According to HSE06 on r²SCAN geometries, a Zn atom (bonded to 4 O; 2.89 Å from the defect) at interstitial H (charge -1; as a hydroxyl; nearest metals Ga at 2.2 Å, Zn at 2.4 Å, In at 2.7 Å, Ga at 2.8 Å and Zn at 2.9 Å) in amorphous InGaZnO4 with a low mass density of 5.53 g cm⁻³ (remark: such values missed their lab check; a learned potential made the glass; metals trap two of the electrons, and in HSE06 such forms are almost never as stable as charge +1; includes a lasting rearrangement of the glass) has a ⁶⁷Zn NQCC (C_Q) of 36.3 MHz.